Cr2Se3 in P-31c; r²SCAN; vibrational free energy (50 K): 33 meV/atom; vibrational free energy (100 K): 29 meV/atom; vibrational free energy (200 K): 12 meV/atom; vibrational free energy (298 K): -16 meV/atom; vibrational free energy (600 K): -144 meV/atom; vibrational free energy (1000 K): -374 meV/atom
triclinic K6Pb2O5 in P-1, no. 2; r²SCAN; vibrational free energy (50 K): 35 meV/atom; vibrational free energy (100 K): 31 meV/atom; vibrational free energy (200 K): 11 meV/atom; vibrational free energy (298 K): -19 meV/atom; vibrational free energy (600 K): -153 meV/atom; vibrational free energy (1000 K): -389 meV/atom
cubic Ca3PI3 in I4132, no. 214; r²SCAN+rVV10; vibrational free energy (50 K): 24 meV/atom; vibrational free energy (100 K): 18 meV/atom; vibrational free energy (200 K): -6 meV/atom; vibrational free energy (298 K): -42 meV/atom; vibrational free energy (600 K): -196 meV/atom; vibrational free energy (1000 K): -460 meV/atom
monoclinic Bi4MnS7 in C2/m, no. 12; r²SCAN; vibrational free energy (50 K): 26 meV/atom; vibrational free energy (100 K): 20 meV/atom; vibrational free energy (200 K): -4 meV/atom; vibrational free energy (298 K): -40 meV/atom; vibrational free energy (600 K): -192 meV/atom; vibrational free energy (1000 K): -453 meV/atom
orthorhombic Ga4SnO7 in Pmn21, no. 31; r²SCAN; vibrational free energy (50 K): 67 meV/atom; vibrational free energy (100 K): 65 meV/atom; vibrational free energy (200 K): 53 meV/atom; vibrational free energy (298 K): 35 meV/atom; vibrational free energy (600 K): -58 meV/atom; vibrational free energy (1000 K): -236 meV/atom
tetragonal HfTiSi2O8 in I-4m2, no. 119; r²SCAN; vibrational free energy (50 K): 89 meV/atom; vibrational free energy (100 K): 88 meV/atom; vibrational free energy (200 K): 82 meV/atom; vibrational free energy (298 K): 70 meV/atom; vibrational free energy (600 K): 2 meV/atom; vibrational free energy (1000 K): -141 meV/atom
Cu6TaNbSe8 in F-43m; r²SCAN; vibrational free energy (50 K): 28 meV/atom; vibrational free energy (100 K): 23 meV/atom; vibrational free energy (200 K): 2 meV/atom; vibrational free energy (298 K): -30 meV/atom; vibrational free energy (600 K): -173 meV/atom; vibrational free energy (1000 K): -422 meV/atom
cubic Mg3ZnTe4 in P-43m, no. 215; r²SCAN+rVV10; vibrational free energy (50 K): 27 meV/atom; vibrational free energy (100 K): 21 meV/atom; vibrational free energy (200 K): -3 meV/atom; vibrational free energy (298 K): -38 meV/atom; vibrational free energy (600 K): -188 meV/atom; vibrational free energy (1000 K): -447 meV/atom
cubic CeCr2Al20 in Fd-3m, no. 227; r²SCAN; vibrational free energy (50 K): 44 meV/atom; vibrational free energy (100 K): 42 meV/atom; vibrational free energy (200 K): 31 meV/atom; vibrational free energy (298 K): 9 meV/atom; vibrational free energy (600 K): -97 meV/atom; vibrational free energy (1000 K): -296 meV/atom
YCuSnSe3 in P21/m; r²SCAN; vibrational free energy (50 K): 21 meV/atom; vibrational free energy (100 K): 15 meV/atom; vibrational free energy (200 K): -11 meV/atom; vibrational free energy (298 K): -49 meV/atom; vibrational free energy (600 K): -210 meV/atom; vibrational free energy (1000 K): -483 meV/atom
Sr4FeRuO8 in Cmmm; r²SCAN+U; vibrational free energy (50 K): 54 meV/atom; vibrational free energy (100 K): 52 meV/atom; vibrational free energy (200 K): 40 meV/atom; vibrational free energy (298 K): 19 meV/atom; vibrational free energy (600 K): -82 meV/atom; vibrational free energy (1000 K): -273 meV/atom
K2NaCuF6 in Fm-3m; r²SCAN; vibrational free energy (50 K): 44 meV/atom; vibrational free energy (100 K): 40 meV/atom; vibrational free energy (200 K): 25 meV/atom; vibrational free energy (298 K): 0.0 meV/atom; vibrational free energy (600 K): -117 meV/atom; vibrational free energy (1000 K): -330 meV/atom
tetragonal BaNi2Sn2O7 in I4/mmm, no. 139; r²SCAN+U; vibrational free energy (50 K): 60 meV/atom; vibrational free energy (100 K): 58 meV/atom; vibrational free energy (200 K): 49 meV/atom; vibrational free energy (298 K): 31 meV/atom; vibrational free energy (600 K): -61 meV/atom; vibrational free energy (1000 K): -239 meV/atom
orthorhombic AsPO4 in Pnma, no. 62; r²SCAN+rVV10; vibrational free energy (50 K): 90 meV/atom; vibrational free energy (100 K): 89 meV/atom; vibrational free energy (200 K): 80 meV/atom; vibrational free energy (298 K): 66 meV/atom; vibrational free energy (600 K): -10 meV/atom; vibrational free energy (1000 K): -162 meV/atom
monoclinic HfVO4 in P2/c, no. 13; r²SCAN+U; vibrational free energy (50 K): 73 meV/atom; vibrational free energy (100 K): 72 meV/atom; vibrational free energy (200 K): 65 meV/atom; vibrational free energy (298 K): 52 meV/atom; vibrational free energy (600 K): -25 meV/atom; vibrational free energy (1000 K): -182 meV/atom
monoclinic Li2Fe(SO4)2; r²SCAN+U; vibrational free energy (50 K): 92 meV/atom; vibrational free energy (100 K): 91 meV/atom; vibrational free energy (200 K): 83 meV/atom; vibrational free energy (298 K): 69 meV/atom; vibrational free energy (600 K): -5 meV/atom; vibrational free energy (1000 K): -154 meV/atom
orthorhombic BaTm2NiO5 in Immm, no. 71; r²SCAN+U; vibrational free energy (50 K): 52 meV/atom; vibrational free energy (100 K): 50 meV/atom; vibrational free energy (200 K): 37 meV/atom; vibrational free energy (298 K): 16 meV/atom; vibrational free energy (600 K): -89 meV/atom; vibrational free energy (1000 K): -285 meV/atom
monoclinic SrCa5Te6 in C2/m, no. 12; r²SCAN+rVV10; vibrational free energy (50 K): 22 meV/atom; vibrational free energy (100 K): 16 meV/atom; vibrational free energy (200 K): -10 meV/atom; vibrational free energy (298 K): -47 meV/atom; vibrational free energy (600 K): -205 meV/atom; vibrational free energy (1000 K): -474 meV/atom
tetragonal BaZnTiSe4 in P4/nbm, no. 125; r²SCAN+rVV10; vibrational free energy (50 K): 27 meV/atom; vibrational free energy (100 K): 21 meV/atom; vibrational free energy (200 K): -3 meV/atom; vibrational free energy (298 K): -38 meV/atom; vibrational free energy (600 K): -189 meV/atom; vibrational free energy (1000 K): -449 meV/atom
monoclinic Na2Sb4O7 in C2/c, no. 15; r²SCAN; vibrational free energy (50 K): 55 meV/atom; vibrational free energy (100 K): 52 meV/atom; vibrational free energy (200 K): 38 meV/atom; vibrational free energy (298 K): 16 meV/atom; vibrational free energy (600 K): -90 meV/atom; vibrational free energy (1000 K): -287 meV/atom
tetragonal Zn3BeO4 in I-42m, no. 121; r²SCAN; vibrational free energy (50 K): 72 meV/atom; vibrational free energy (100 K): 71 meV/atom; vibrational free energy (200 K): 62 meV/atom; vibrational free energy (298 K): 47 meV/atom; vibrational free energy (600 K): -34 meV/atom; vibrational free energy (1000 K): -196 meV/atom
monoclinic Cs2Na2IrO4 in C2/m, no. 12; r²SCAN; vibrational free energy (50 K): 43 meV/atom; vibrational free energy (100 K): 39 meV/atom; vibrational free energy (200 K): 21 meV/atom; vibrational free energy (298 K): -7 meV/atom; vibrational free energy (600 K): -133 meV/atom; vibrational free energy (1000 K): -358 meV/atom
tetragonal AgAlGeTe4 in I-4, no. 82; r²SCAN+rVV10; vibrational free energy (50 K): 24 meV/atom; vibrational free energy (100 K): 17 meV/atom; vibrational free energy (200 K): -10 meV/atom; vibrational free energy (298 K): -49 meV/atom; vibrational free energy (600 K): -209 meV/atom; vibrational free energy (1000 K): -482 meV/atom
monoclinic Ba2TaN3 in C2/c, no. 15; r²SCAN; vibrational free energy (50 K): 51 meV/atom; vibrational free energy (100 K): 47 meV/atom; vibrational free energy (200 K): 30 meV/atom; vibrational free energy (298 K): 4 meV/atom; vibrational free energy (600 K): -114 meV/atom; vibrational free energy (1000 K): -328 meV/atom